Simulation summary

Compound, Symmetry, Case, Method, Remark, Result
bare Ni(111), -, "ordered monolayer of the amine C4H11N (R-NH2 → RNH2*, R = butyl), 4.81 molecules per nm², 1 per cell", rev-vdW-DF2, -, n(gauche) for the tail bonds 0 per cell; mean molecule–substrate bond count 1 per molecule; N_ads–Ni_surf bond distance 2.04 Å
reaction Al(N(CH3)2)(Cp)* → Al(Cp)* + N(CH3)2* on Al/Cu-terminated η2-CuAl(001) (axes b < c < a), -, -, r2SCAN+rVV10//rev-vdW-DF2, the same calculation in rev-vdW-DF2 missed its lab check; no saddle was found on the path, energy of the highest point on the proposed path relative to the adsorbed reactant 0.84 eV
alpha-quartz SiO2, P3221, "Sn on Si's site next to interstitial Cu, in its lowest form at each charge", HSE06, not checked against measurements, "ΔEf (q = +1, EF = E_VBM) at a hydrostatic volume change ΔV/V0 = -1.5% 72 meV; ΔEf (q = +1, EF = E_VBM) at a hydrostatic volume change ΔV/V0 = +1.5% -62 meV; formation energy at -2% (001) biaxial strain relative to the unstrained crystal, charge state +1, Fermi level at the valence band maximum 214 meV; formation energy at +2% (001) biaxial strain relative to the unstrained crystal, charge state +1, Fermi level at the valence band maximum -164 meV; ΔE_form (-1% strain, uniaxial stress ∥ [100], q = +1, EF at VBM, most stable orientation) 4 meV; ΔE_form (+1% strain, uniaxial stress ∥ [100], q = +1, EF at VBM, most stable orientation) -72 meV"
bare Cu2O(111), -, "reaction AlMe3 → AlMe2* + Me* (dissociative adsorption), cell area 1.24 nm²", r2SCAN+rVV10, the reference surface relaxed to a lower form; the saddle covers only part of the step, zero-point vibrational energy (ZPVE) correction to the barrier from the adsorbed state -0.03 eV; ΔZPE (separated reactants → transition state) -0.03 eV
a-InGaZnO (In:Ga:Zn = 3:2:1), -, "O atom (bonded to 2 In, 1 Ga and 1 Zn; 3.69 Å from the defect) at interstitial H (charge +1; as a hydroxyl; nearest metals Zn at 2.3 Å, Ga at 2.4 Å, In at 2.6 Å, Ga at 3.0 Å and In at 3.0 Å)", r2SCAN, such values missed their lab check; a learned potential made the glass, nuclear quadrupole coupling constant C_Q of ¹⁷O -2.59 MHz; asymmetry parameter η of the electric field gradient tensor 0.61
amorphous Ga-Zn mixed oxide with a molar Ga-to-Zn ratio of 2:1, -, "H atom (of a hydroxyl; nearest O at 0.976 and 2.01 Å; its O has Ga at 2.00 Å (which has 5 O), Ga at 2.14 Å (5 O), Zn at 2.15 Å (4 O)) at interstitial H (charge -1; as a hydroxyl; nearest metals Ga at 2.5 Å, Zn at 2.6 Å, Ga at 2.7 Å, Zn at 2.7 Å and Zn at 2.9 Å)", HSE06 on r2SCAN geometries, "such values missed their lab check, which had only other elements; a learned potential made the glass; metals trap two of the electrons; includes a lasting rearrangement of the glass", ²H C_Q 0.260 MHz; asymmetry parameter η of the electric field gradient tensor 0.02
β-silicon nitride, P6₃/m, "(O_N–Hf_Si) defect complex, -3 charge state, on the nitrogen site with 3 silicon neighbors between 1.73 and 1.74 Å", r2SCAN, such values missed their lab check, "mean N 1s BE shift vs. defect-free bulk in the initial-state approximation (2 atoms 3.7 Å from the defect centre, higher-valued of 2 groups at this distance) -1.36 eV; initial-state N 1s core-level shift ΔEB with respect to the perfect crystal for the atom at 4.8 Å from the defect centre -2.84 eV"
"bond-breaking step CH₃OH* → CH₃O* + H* on chlorine-precovered iridium (111), 7.8 Cl nm⁻²", -, supercell area of 1.03 nm², harmonic transition-state theory on RPBE//rev-vdW-DF2, "the layer rearranges into a higher form than its reference, and a lower one may exist; the search may have missed a lower arrangement of the layer", "base-10 logarithm of the per-site reverse rate constant in s⁻¹ at 300 °C and unit coverages 9.3; log10 of the reactive sticking probability at 300 °C, assuming no blocking by the layer -20.4"
wurtzite-phase CdS (P6_3mc) with an In concentration of 5.5×10²⁰ cm⁻³ (2.78% of the Cd sites), -, "periodically repeated neutral impurity, at the pure host's r2SCAN+rVV10 lattice constants, SOC not included", TASK on r2SCAN geometries, not checked against measurements, Bloch character of the unfolded band at the Fermi energy 59 %; fraction of the band's weight on indium at the Fermi surface 21 %; host band weight on the substitution site before doping (at the Fermi surface) 1.5 %
c-boron nitride, -, "(Hᵢ–Hᵢ) defect complex, charge +1, spin 1/2, about C3v symmetry, nucleus: N with 4 B at 1.51 to 1.57 Å, 3.07 Å from the atom with the most spin, mean of 3 alike", PBEsol on HSE06 geometries, "this charge is never the stable one; the sign means little, as η is near 1", ¹⁴N NQCC 0.10 MHz
bare TiN(100), -, "C atom (in CH3; bonded to 3 H, and to Ti of the surface) of the adsorbed product of the step AlMe2(OiPr) → AlMe(OiPr)* + Me*, coverage 0.86 per nm²", RPBE ΔSCF on r2SCAN+rVV10 geometries, "its lab check passed, but had no case like this; the program warned about the relaxation's electronic state; the product may have lower forms; the hole is probably overscreened in this small cell", C 1s core-level binding energy relative to EF (calibrated against one experimental peak) 283.20 eV
rock-salt magnesium oxide, -, "V_O-mediated C_O diffusion, path: the lowest for long-range travel, charge -2", r2SCAN, not checked against measurements, migration barrier 4.70 eV
interstitial La atom in a-SiOₓ (x = 1.75), -, "charge state +1, ground-state site in each structural model, averaged over models", r2SCAN, this method missed its lab check; the glass is a bond-switching model, nearest-neighbor distance of La 2.13 Å
interstitial F at the C54-TiSi₂(001)/N-terminated TiN(111) coincidence interface, -, "area per solute 1.38 nm², commensurate at 7:19 surface cells, twist angle of 4.2°, in-plane strains of -3.1% and -3.6% in TiN, lattice axes labelled a < b < c", PBEsol, "the same calculation in r2SCAN missed its lab check; an idealized interface, with no sites tried inside the TiN; on the faces it's nearly two separate defects; the fracture surfaces are metastable; may depend strongly on the coverage; the conductor would break within itself first", "ΔW_sep per solute atom (Rice-Wang), solute on the TiSi₂ fracture surface, negative for embrittlement -2.61 eV"
cubic aluminum antimonide, -, "Liᵢ center, chemical potentials referenced to the elemental phases", rev-vdW-DF2 with HSE06 band edges, a lower state may be missing; not checked against measurements, defect formation enthalpy with the Fermi energy at midgap -0.25 eV; defect charge state q (EF at midgap) 1 e
molybdenum, Im3̄m, "Mg_Mo + N_i defect complex, periodic simulation cell of 108 sites", RPBE on rescaled r2SCAN geometries, "not checked against measurements; the interaction reaches far, so further shells and periodic images may matter; only an order of magnitude, with no vibrational entropy", "log₁₀ Keq for the pairing reaction X + Y ⇌ XY at 100 °C (dilute limit, concentrations normalized per host atom) 7.7; log₁₀ Keq for the pairing reaction X + Y ⇌ XY at 400 °C (dilute limit, concentrations normalized per host atom) 4.5"
H₂O₂-induced oxidation in water of the Ge–Se linkage in a GeH₂(OH)–SeGeH₃ cluster representing GeSe, -, multistep oxidation in 1 M etchant with 3 extra explicit solvent waters, LC-ωPBE-D3(BJ)/SMD//B3LYP-D4, "this method missed its lab check; the change with temperature is unreliable; B3LYP-D4 and ωB97M-V disagree, so the saddle may be misplaced", log10 of the Eyring rate constant per bond (s⁻¹) at 80 °C and 1 M etchant -13.5
bilayer of H-WSeTe (Se-W-Te from the bottom) on H-WSeTe (Te-W-Se from the bottom) in AbA BcB stacking, -, "sites labeled bottom to top, uppercase for anions and lowercase for cations", optB86b-vdW, not checked against measurements, theoretical E_gap 0.8 eV
titanium monosilicide, Pnma, Re_Ti center, RPBE on r2SCAN geometries, not checked against measurements, solution energy of Re relative to bulk Re and bulk Ti 1.75 eV
As substituting for Si at the coincidence interface of tetragonal MoSi₂(110) with bcc Ta(110), -, "areal solute density 1/1.06 nm⁻², commensurate 3:7 surface cells, θ = 24.7°, ε(Ta) = 1.4%, -3.1%", r2SCAN, "not checked against measurements; an idealized interface, with no sites tried inside the Ta; the conductor would break within itself first", "free-surface segregation energy from a substitutional site in bulk MoSi₂, solute on the Ta fracture surface (negative if bound) -2.17 eV"
bimolecular gas-phase exchange TaH(CH₃)₃Cl + SiH₄ → TaH₂(CH₃)₃ + SiH₃Cl, -, -, transition-state theory with Eckart tunneling on PBE0-D3(BJ)//ωB97X-D3(BJ), not checked against measurements, log10(k∞/cm³ molecule⁻¹ s⁻¹) at 100 °C -24.8; log10(k∞/cm³ molecule⁻¹ s⁻¹) at 200 °C -22.5; log10(k∞/cm³ molecule⁻¹ s⁻¹) at 300 °C -20.9; log10(k∞/cm³ molecule⁻¹ s⁻¹) at 400 °C -19.8
clean (110) surface of GaSb, -, "neutral Sn atom on Ga's site, 1.58 nm² supercell", r2SCAN+rVV10, -, avg. Sn-host bond length (top atomic layer) 2.83 Å; avg. Sn-host bond length (Sn in atomic layer 2) 2.83 Å; average bond distance ⟨r⟩ to the surrounding host atoms for Sn in the third atomic plane 2.82 Å; average bond length between Sn and its host neighbors in the fourth atomic layer 2.81 Å; average Sn–host bond length for Sn in the sixth atomic layer 2.83 Å
"BH₃* on B-precovered Rh(211), 10.3 B nm⁻²", -, supercell area of 1.07 nm², optB88-vdW//rev-vdW-DF2, the same calculation in rev-vdW-DF2 missed its lab check on clean surfaces, adsorption energy (negative values indicate binding) -2.40 eV; adsorption energy penalty vs. the clean surface (positive = weaker binding) 0.12 eV
amorphous In-Ga-Zn oxide (In:Ga:Zn = 1:3:6), -, "Ga atom (bonded to 4 O at 1.81 to 1.89 Å), defect-free, quenched sample 6", LAK on r2SCAN geometries, such values missed their lab check; a learned potential made the glass, ⁷¹Ga C_Q 17.6 MHz